Calculated properties

Crystal	Symmetry	System	Theory	Remark	E_vac − E_VBM [eV]	observed
1T-HfSe2	-	2D sheet, layer number N = 1	PBE+D3(BJ)	-	5.48	-
Al3Ga3As4Sb2	Cm	(010) surface, 6.3 Å film	r²SCAN	-	4.89	-
hexagonal LaCl3	P63/m	(0001) surface, 8.7 Å film	r²SCAN	-	7.45	-
Pb8SeS7	-	sheet	optB88-vdW	-	4.60	-
Ga3AsP2	Cmc21	(100) surface, 5.8 Å film	GGA-PBEsol	-	5.52	-
InGaSeTe	Cm, #8	2D sheet, layer number N = 1	r²SCAN+D3(BJ)	doubtful	5.59	-
In3Al2P2As3	R3m	(11-20) surface, 8.3 Å film	GGA-PBEsol	-	5.28	-
Bi2Sb2STe5	Pm, #6	2D sheet, 3-layer slab	HSE06@PBE	doubtful	5.32	-
AlGaN2	P3m1	(11-20) surface, 7.9 Å film	HSE06@PBE	-	6.56	-
ScVAs2Br2	Pm	sheet, 2 layers	rev-vdW-DF2	doubtful	5.66	-
ZrO2	Pca21	(100) surface, 7.9 Å film	GGA-PBEsol	-	7.34	-
(110) zinc-blende BAs surface	-	15.2 Å slab	GGA-PBE	-	5.13	-
(110) cubic SrCl2 surface	-	12.2 Å slab	GGA-PBEsol	-	6.12	-
(11-20) Al2O3 surface	R3m, #160	6.0 Å slab	SCAN	-	6.94	-
(111) CaCl2 surface	Fm-3m, #225	7.6 Å slab	DFT-LDA	-	7.55	-
(010) thortveitite-type Mn2V2O7 surface	-	8.5 Å slab	r²SCAN	-	5.25	Mn2V2O7 (phase not stated): ionisation energy = 5.5 eV (film, UPS)
B2O3	R-3c	sheet, 3 layers	HSE06@PBE	-	8.71	-
As2Se3	R-3m, #166	2D sheet, 3-layer slab	DFT-LDA	-	5.37	-
(100) Al2PAs surface	Pmn2_1, #31	7.9 Å slab	HSEsol	-	6.09	-
Y2O3	R-3c	(0001) surface, 10.1 Å film	GGA-PBE	-	3.54	-
Ge8S2Te5Se	-	2D sheet	GGA-PBEsol	doubtful	4.14	-
MgH2O2	-	2D sheet	GGA-PBEsol	-	4.42	-
(010) Li2GaAlO4 surface	C2/m, #12	7.1 Å slab	r²SCAN+rVV10	-	6.10	-
TiSSe	R3m, #160	2D sheet, 2-layer slab	DFT-LDA	doubtful	6.35	-